HSE06 predicts that Rb2Al2PbSn [P4mm] (shear strain of +6.75% between the [110] and [001] directions) has a computed band gap of 0.0 eV.
HLE17 gives 3R-CuInO2 (shear strain of +2.25% between the [0001] and [11-20] directions) a computed band gap of 0.9 eV.
HSE06 predicts that CsKWBr6 [F-43m] has a computed band gap of 0.0 eV.
LDA gives Fe4Al [I4/m] a computed band gap of 0.0 eV.
PBEsol gives AgNiIn2 [P3m1] (at 8 GPa) a computed band gap of 0.0 eV.
LDA predicts that V2Cr2Al5 [Immm] (+2% biaxial strain in the (001) plane, other dimensions held) (remark: doubtful) has a computed band gap of 0.0 eV.
HSE06+D3 predicts that C16H11N3 [P-1] (at 2 GPa) has a computed band gap of 2.4 eV.
PBE0 gives ordered GeS0.6Se0.4 [Immm] (remark: doubtful: the k-mesh, or the interpolation on it, may be too coarse) a computed band gap of 0.5 eV.